Computed values

formula  space group  theory  result
SnNi$_{2}$SeS$_{2}$  C2/m  r2SCAN-L  DOS within ~0.4 eV of E$_{F}$ 0.530 states/eV per atom
MgHgZn$_{2}$Te$_{4}$  R3m  DFT-PBEsol  average volume per atom 30.8 Å³ per atom